r2SCAN on r2SCAN+rVV10 geometries predicts that reacted hexafluoroacetylacetone (enol) (split into C5HF6O2 (on Hf) and H (on O)) on clean (1̄11)-oriented monoclinic HfO₂ surface (surface coverage 0.76 nm⁻²) (remark: other products may be lower) has a shift of the vacuum level by the adsorbate (relative to the adsorbate-free surface) of -0.27 eV.
RPBE on r2SCAN+rVV10 geometries predicts that one K atom on free-standing monolayer h-BN with a six-atom hole (one ring) whose 6 rim atoms each carry one H (remark: the same calculation in r2SCAN+rVV10 missed its lab check) has a binding energy (at its deepest site, against the free atom, positive if bound) of -0.05 eV, an energy relative to the free atom (at the transition state for passing through) of 1.71 eV, an energy relative to an adatom on the pristine sheet (at its deepest site) of -0.03 eV and an energy relative to an adatom on the pristine sheet (at the transition state for passing through) of 1.63 eV.
optB88-vdW//rev-vdW-DF2 predicts that the formation of Mo(NH₂)I* and HI* from Mo(NH₂)(HI)I* on the Mo/N-terminated (001) facet of β-phase Mo₂N (remark: this method puts whole depositions too far uphill; the program warned about an electronic state) has a reaction energy (each species adsorbed separately) of -0.07 eV.
RPBE predicts that a pseudomorphic copper monolayer on iridium (111) (remark: the added element's arrangement is assumed) has a work function of 4.61 eV.
CCSD(T)//ωB97X-D3(BJ) predicts that the gas-phase dissociative electron attachment e⁻ + Nb(O)Me → NbO⁻ + CH3 (remark: not checked against measurements; some of this molecule's thresholds have a large triples correction) has a thermochemical threshold energy at 0 K of 1.28 eV.
DFT (PBEsol) predicts that O interstitial in an O-enriched TiN(001)/a-HfO₂/TiN(001) stack (+5.2 O/nm²) (interface 1, 1.5 Å from the electrode's surface plane, 8.6×10¹³ /cm²) (remark: one site in one model; includes another atom's leaving its site) has a number of Bader electrons that the electrode gains from the defect of -1.46 and a Bader charge of the O atom of -1.09 e.
ωB97M-V//r2SCAN+rVV10 gives the reaction O-Mo(NMe2)3* → O-MoH(NMe2)2* + MeN=CH2 (β-hydride elimination; following O-H* + Mo(NMe2)4 → O-Mo(NMe2)3* + HNMe2; the grafted Mo is bonded to one O of the surface) on hydroxylated (101) surface of α-cristobalite SiO₂, 4.9 OH nm⁻², all single silanols (1.63 nm² slab cell) (remark: not checked against measurements; a structure isn't fully relaxed) a reaction energy (to the separated products) of 2.06 eV and a desorption energy of the gaseous product of 1.04 eV.
HSE06 on r2SCAN geometries predicts that an O atom (bonded to 1 In and 2 Ga; 1.62 Å from the defect) at interstitial H (charge -1; as a hydroxyl; nearest metals Zn at 2.5 Å, Ga at 2.6 Å, Zn at 2.6 Å, Ga at 2.8 Å and In at 2.8 Å) in a-InGaZnO₄ obtained at a quenching rate of 270 K ps⁻¹ (remark: such values missed their lab check; a learned potential made the glass; it may ionize in a larger cell; metals trap two of the electrons, and in HSE06 such forms are almost never as stable as charge +1) has a quadrupole coupling C_Q of ¹⁷O of 3.85 MHz.